crystal, space group, functional, E_form [eV atom⁻¹]
AgInSiS4, I-4, r2SCAN+rVV10, -0.6
monoclinic Sc₂Si₂O₇, No. 14, r2SCAN+rVV10, -3.5
orthorhombic ordered Hg₀.₂₅Zn₀.₇₅Se, No. 31, DFT-HSE06, -0.7
trigonal GeSb₄Se₇, No. 164, HSE06+D3, -0.3
monoclinic CuGaTeS, No. 9, r2SCANh, -0.5
BiThTe, P4/nmm, r2SCAN+rVV10, -1.1
orthorhombic ZrTiC, No. 74, DFT-r2SCAN, -0.7
monoclinic Ag₂P₃, No. 12, DFT-r2SCAN, 0.0